{"compound": "V2Mo3", "space_group": "Fmmm", "method": "DFT (PBEsol)", "density of states N(E) averaged over approximately EF ± 0.4 eV [states/eV per atom]": 0.641, "highest Gamma-point phonon wavenumber of the calculated cell [cm-1]": 306.6}